At the LAK on r2SCAN geometries level, an O atom (bonded to 4 Zn; 2.79 Å from the defect) at two interstitial H from a split H2 (charge 0; as one H on metal and a hydroxyl; the metals nearest to either H are Zn at 1.6 Å, Zn at 2.4 Å, Zn at 2.5 Å, In at 2.6 Å and In at 2.7 Å) in amorphous oxide of In and Zn in the atomic ratio 1:5 (remark: such values missed their lab check; a learned potential made the glass; includes a lasting rearrangement of the glass) shows a ¹⁷O quadrupolar coupling constant C_Q of -0.81 MHz. At the r2SCAN+rVV10 level, the reaction Hf-N + H2 → Hf-H + H-N of one molecule with one Hf-N bond in amorphous-phase Hf₂Si₂O₅N₂ (scission of a representative 2.46 Å bond, with 5 O and 3 N around the attacked hafnium and 1 Si and 3 Hf around the leaving nitrogen, whose other bonds lie 94°, 94° and 127° from it) (remark: this method missed its lab check on reaction energies; a learned potential made the glass; other bonds change too; the search is unsure in glasses with a metal) shows a Gibbs free energy of reaction at 25 °C with each gas at 1 bar of 1.84 eV, a Gibbs free energy of reaction at 400 °C with each gas at 1 bar of 2.37 eV and a Gibbs free energy of reaction at 900 °C with each gas at 1 bar of 3.10 eV. At the HSE06 on r2SCAN geometries level, an O atom (bonded to 2 In and 2 Zn; 3.79 Å from the defect) at an O vacancy holding one H (charge +1; as H on metal; the missing O was bonded to 1 In and 3 Zn; nearest metals Zn at 2.0 Å, Zn at 2.1 Å, In at 2.4 Å, Zn at 2.8 Å and Zn at 3.4 Å) in amorphous oxide of In and Zn in the atomic ratio 1:3 (remark: such values missed their lab check; a learned potential made the glass) shows a ¹⁷O quadrupolar coupling constant C_Q of 1.31 MHz. According to ωB97M-V/C-PCM//B3LYP-D4, the aqueous cleavage of the Si-N bond of Si(CH3)2(NH2)-NHSiH3 (a cluster model of SiCN) by two HF (3 further explicit waters, etchant at 1 mol/L, its parts already together, associative path) (remark: this method missed its lab check; ωB97M-V's Si-N barriers are far below those from measured etch rates) has an overall free-energy barrier ΔG‡ (25 °C, largest climb from the reactants or any earlier minimum) of 37.8 kJ mol⁻¹ and a common logarithm of the transition-state theory (TST) rate per bond per second with 1 molar pre-associated etchant at 25 °C of 6.2. According to RPBE on r2SCAN geometries, interstitial Co diffusion in NbSi₂ [P6₂22, no. 180] has a μ(Co) at the transition state of 0.29 Bohr magnetons. According to LAK ΔSCF on r2SCAN geometries, a hydroxyl's O at interstitial H (charge -1; with two electrons trapped on metals) in amorphous oxide of In and Zn in the atomic ratio 5:1 (remark: a learned potential made the glass; most sites may ionize in a larger cell; some sites aren't minima in HSE06; most sites include a lasting rearrangement of the glass; most sites are probably less stable than at charge +1) has an intersite spread in the chemical shift of the O 1s photoelectron binding energy (1σ, 29 sites) of 0.46 eV. According to hybrid DFT (HSE06), C on O's site in MgO [Fm-3m] (net spin 0 μB at charge +4 and 1 μB at charge +3) (remark: it has rearranged away from the named sites; one charge is never the lowest (negative U); an unsure charge correction; the carrier changes its orbital on the way; from an extrapolated curve; such barriers missed their lab check, and real ones can be far lower) has a ΔE_b for electron capture, q = +4 (classical, from potential energy curves along the configuration coordinate) of 0.00 eV. At the r2SCAN on HSE06 geometries level, C on O's site next to Ga on Al's site in alpha-Al2O3 [R-3c] (charge +3, spin 1/2, about C1 symmetry, nucleus: O with 3 Al at 1.82 to 1.96 Å and 1 Ga at 1.91 Å, 2.69 Å from the atom with the most spin) shows an oxygen-17 quadrupole coupling constant (QCC) of 2.57 MHz and a N↑ − N↓ in the atom's Voronoi cell of 0.038 electrons. According to DFT (LDA), wurtzite GaN with Ca on 16.7% of the cation sites and Ti on 16.7% of the cation sites ((0001) film at +2% biaxial strain, one quasi-random Ga32Ca8Ti8N48 cell, lowest unconstrained path found for polarization reversal in 48 formula units) (remark: not checked against measurements) has a ferroelectric switching barrier of 72.2 meV per formula unit. At the DFT (r2SCAN) level, the recoil ejection of AlCl from the surface of initially bare Al(111), then modified (added Cl: 4.8 per nm²) (kick along the outward normal to the group fragment of 1 Al and 1 Cl as a whole, which has 3 Al-Cl bonds to the surface and whose Al lies 2.08 Å below the highest atom, 0.83 nm² cell at 0 K) shows an average Al-Cl bond length to the surface before the kick of 2.18 Å, a d_Al–Cl (intragroup, before kick) of 2.08 Å, a total QTAIM charge of the group prior to recoil of 1.59 e, an initial Bader charge of the Al recoil atom of 2.38 e and a mean partial charge from Bader analysis on the chlorine attached to it before momentum transfer of -0.84 e. At the DFT (r2SCAN) level, a Ga atom (bonded to 5 O; 3.15 Å from the defect) at an O vacancy (charge +2; the missing O was bonded to 3 Ga; nearest metals Ga at 1.8 Å, Ga at 2.0 Å, Ga at 2.4 Å, Ga at 3.2 Å and Ga at 3.2 Å) in amorphous oxide of Ga and Zn in the atomic ratio 5:1 (remark: not checked against measurements; a learned potential made the glass; without the cell's charged background, about 0.2 eV higher per unit of positive charge; with the core hole its sign may differ) shows a Ga 1s BE shift (initial state only) vs. mean Ga BE of the defect-free film of 0.32 eV and an initial-state Ga 1s core-level binding energy shift relative to the same atom in the defect-free structure of 0.24 eV. According to HSE06 on r2SCAN geometries, an O atom (neighbours In at 2.12 Å (which has 6 O), In at 2.12 Å (3 O), In at 2.13 Å (5 O), In at 2.42 Å (6 O); 2.65 Å from the defect) at an O vacancy holding two H (charge 0; as two H on metals; the missing O was bonded to 4 In; nearest metals In at 1.7 Å, In at 2.4 Å, In at 2.4 Å, In at 2.8 Å and Zn at 3.7 Å) in amorphous oxide of In and Zn in the atomic ratio 2:1 (remark: such values missed their lab check; a learned potential made the glass; includes a lasting rearrangement of the glass) has a ¹⁷O quadrupolar coupling constant C_Q of 3.17 MHz and an electric field gradient asymmetry parameter of 0.49. At the r2SCAN+rVV10 level, the reaction N-H* + Ta(NMe2)5 → N-Ta(NMe2)4* + HNMe2 (first ligand exchange) on TiN(111) where the next N layer is entirely NH (lateral cell area of 0.93 nm²) (remark: this method missed its lab check on barriers; crowded by its periodic images; includes a rearrangement after desorption; the path was followed in a higher electronic state) shows an overall activation energy, largest rise from any state to a later one, with desorption included of 1.94 eV. According to HSE06 ΔSCF on r2SCAN+rVV10 geometries, a surface Zr atom (bonded to 6 O and H; 1.4 Å below the adsorbate-free surface's top heavy atom) beside intact adsorbed SiHMe3 on pristine monoclinic ZrO₂(1̄11) (θ = 0.75 nm⁻²) (remark: its lab check passed, but had no case like this; at best metastable, as a reacted form is lower; less sure for a transition metal in a compound) has an E_B(Zr 3d5/2) − E_B(substrate Zr 3d5/2) of 0.00 eV. At the DFT (r2SCAN) level, an O atom (bonded to 1 Ga and 2 Zn; 2.67 Å from the defect) at an O vacancy holding two H (charge 0; as two H on metals; the missing O was bonded to 2 In and 1 Ga; nearest metals Ga at 1.8 Å, In at 2.1 Å, In at 2.5 Å, Ga at 3.0 Å and Zn at 3.0 Å) in amorphous In-Ga-Zn oxide (In:Ga:Zn = 2:3:1) (remark: not checked against measurements; a learned potential made the glass; with the core hole its sign may differ) shows an O 1s BE shift (initial state only) vs. mean O BE of the defect-free film of -0.18 eV and an initial-state O 1s core-level binding energy shift relative to the same atom in the defect-free structure of -0.12 eV. According to hybrid DFT (HSE06), a Nᵢ-Bi_{Si} pair in c-Si (charge-state-specific ground-state geometry) has a transition level ε(0/+1) measured from the VBM of 0.36 eV, a pressure derivative of the (+1/0) level position above the valence-band maximum of 6 meV/GPa and a d(E_C − E_T)/dp, +1/0 level of -24 meV/GPa. At the HSE06 ΔSCF on r2SCAN+rVV10 geometries level, an N atom (in a molecule with no bond to the surface; bonded to H, N and C; donating an H bond to O) of intact adsorbed benzotriazole on α-cristobalite SiO₂(101) with OSiMe3 and OH coverages of 2.4 and 2.4 nm⁻² (θ = 0.61 nm⁻²) (remark: its lab check passed, but had no case like this; one of several forms of this termination) shows a N 1s core-level binding energy (CLBE, from the surface's pre-adsorption vacuum level, aligned to one measured peak) of 406.07 eV. According to rev-vdW-DF2, the Rh(100) surface with a 2,4-pentanedionate adlayer (1.82 nm² cell, acac: acetylacetonate) (remark: not checked against measurements) has an integral formation energy per adsorbate at 0.6 nm⁻² coverage, vs. CH₄(g), H₂O(g) and H₂(g) of 3.71 eV, an integral formation energy per adsorbate at 1.1 nm⁻² coverage, vs. CH₄(g), H₂O(g) and H₂(g) of 3.62 eV, an integral formation energy per adsorbate at 1.7 nm⁻² coverage, vs. CH₄(g), H₂O(g) and H₂(g) of 3.63 eV, an integral formation energy per adsorbate at 2.2 nm⁻² coverage, vs. CH₄(g), H₂O(g) and H₂(g) of 3.70 eV, an integral formation energy per adsorbate at 2.8 nm⁻² coverage, vs. CH₄(g), H₂O(g) and H₂(g) of 4.04 eV and an integral formation energy per adsorbate at 3.3 nm⁻² coverage, vs. CH₄(g), H₂O(g) and H₂(g) of 4.24 eV. At the RPBE//r2SCAN+rVV10 level, the reaction Me* + H* → CH4 (ligand's removal by adsorbed hydrogen; following CH4 → Me* + H*) on clean copper (111) surface (lateral cell area of 0.88 nm²) (remark: not checked against measurements) shows an E_rxn to fully separated products of -1.28 eV, a surface reaction energy excluding product desorption of -1.17 eV and a desorption energy E_des (gaseous product) of -0.12 eV. According to DFT (r2SCAN), the V_B–O complex in NbB₂ [P6/mmm, no. 191] (oxygen with 1 B in its first coordination shell) (remark: the real crystal is probably full of vacancies, unlike this ideal one) has a partial charge on oxygen from Bader analysis of -1.52 e and a QTAIM atomic basin volume of O of 9.2 Å^3. According to DFT (r2SCAN), wurtzite AlN with P on 2.08% of the anion sites (stress-free, Al48PN47 cell, lowest unconstrained path found for polarization reversal in 48 formula units) (remark: not checked against measurements) has a ferroelectric switching barrier of 85.8 meV per formula unit. At the TASK on r2SCAN geometries level, the F-43m CdTe host with copper incorporated at 6.25% of the cadmium lattice positions (9.0×10²⁰ cm⁻³) (periodically repeated neutral impurity, at the pure host's r2SCAN+rVV10 lattice constants, SOC not included) (remark: not checked against measurements) shows a dopant-induced shift ΔE of the lowest-lying sublevel of the minority-spin valence-band edge of -0.471 eV, a minority-spin spectral weight of the lowest level of the split valence band edge of 16 %, a doping-induced energy shift of the second-lowest VBM sublevel, minority spin of 0.248 eV and a spectral weight of the second-lowest-energy component of the split valence band maximum in the minority-spin channel of 80 %. According to ωB97M-V//r2SCAN+rVV10, the ligand transfer F* + SiI(CH3)3 → I* + SiF(CH3)3, which hands I to the added Al atom (originally bonded to 5 F) on α-AlF₃(011̄2) with one extra AlF₃ formula unit (A = 1.92 nm² per surface cell) (remark: not checked against measurements; the product has a lower form) has an energy of the separated products relative to the separated reactants of 0.81 eV and a desorption energy of the product molecule of 1.55 eV. According to optB88-vdW//rev-vdW-DF2, an adlayer of atomic Al on Al/Cu-terminated η2-CuAl(001) (axes b < c < a) (lateral cell area: 1.23 nm²) (remark: not checked against measurements) has a ΔE_f per adsorbate at 0.8 nm^-2 vs. Al(s), mean of 0.03 eV, a ΔE_f per adsorbate at 2.4 nm^-2 vs. Al(s), mean of -0.08 eV, a ΔE_f per adsorbate at 4.1 nm^-2 vs. Al(s), mean of -0.07 eV, a ΔE_f per adsorbate at 6.5 nm^-2 vs. Al(s), mean of -0.07 eV, a ΔE_f per adsorbate at 8.1 nm^-2 vs. Al(s), mean of -0.06 eV and a ΔE_f per adsorbate at 10.6 nm^-2 vs. Al(s), mean of -0.06 eV.